Calculations on Fe3Al2Si3O12 in Ia-3d with PBE+U yield a formation energy per atom of -2.68 eV/atom. In the lab, it shows a formation enthalpy of -2.7282 eV/atom (almandine, 298 K).